[r²SCAN] interfacial N dangling bond backed by three Ga, with H added, in HfO₂/GaN(0001), 1.3 Å into the GaN from interface 2, the N face, (000-1), of GaN against HfO2 (remark: one site in one model; a lower structure may be missing; not checked against measurements): reaction energy ΔE of passivation by atom exchange with H₂ molecules, for a Fermi level in the middle of the GaN band gap (ΔE < 0 if exothermic) = -1.65 eV
[HSE] an N dangling bond (backed by two Ga and one Al) with added H near the interface of Si3N4 on the polar faces of Al0.25Ga0.75N, 1.0 Å into the Al0.25Ga0.75N from interface 2, the N face, (000-1), of Al0.25Ga0.75N against Si3N4 (remark: one site in one model; the defect moves or rebonds away from this site; a lower structure may be missing; not checked against measurements): reaction energy ΔE of passivation by atom exchange with H₂ molecules, for a Fermi level in the middle of the Al₀.₂₅Ga₀.₇₅N band gap (ΔE < 0 if exothermic) = -1.18 eV
[r²SCAN] C on Ga's site with added H near the interface of Al2O3 on GaN(0001), 3.3 Å into the GaN from interface 1, the Ga face, (0001), of GaN against Al2O3 (remark: one site in one model; the passivant doesn't stay bonded at the defect; not checked against measurements): reaction energy ΔE of passivation by atom exchange with H₂ molecules, for a Fermi level in the middle of the GaN band gap (ΔE < 0 if exothermic) = -0.77 eV
[HISS] defect complex of N_O and H near the interface of amorphous Al₂O₃ on amorphous InGaZnO₄, 0.6 Å into the amorphous InGaZnO4 from interface 2 (remark: one site in one model; includes a wider rearrangement of the stack; an unsure charge correction; its depth differs with its charge; the passivant doesn't stay bonded at the defect; not checked against measurements): energy of reaction for passivation, atoms referenced to H₂ molecules, Fermi energy at midgap of a-InGaZnO₄ (negative = exothermic) = -1.70 eV
[HISS] defect complex of Sn_Ga and H near the interface of amorphous HfO₂ on amorphous InGaZnO₄, 2.4 Å into the amorphous InGaZnO4 from interface 2 (remark: one site in one model; not checked against measurements): energy of reaction for passivation, atoms referenced to H₂ molecules, Fermi energy at midgap of a-InGaZnO₄ (negative = exothermic) = -1.88 eV
[r²SCAN] O vacancy with 2 added H atoms near the amorphous HfO₂/amorphous Al₂O₃ interface, 0.1 Å into the amorphous Al2O3 from interface 1 (remark: one site in one model; a lower structure may be missing; the passivant doesn't stay bonded at the defect; includes a wider rearrangement of the stack; not checked against measurements): energy of reaction for passivation, atoms referenced to H₂ molecules, Fermi energy at midgap of a-HfO₂ (negative = exothermic) = -0.07 eV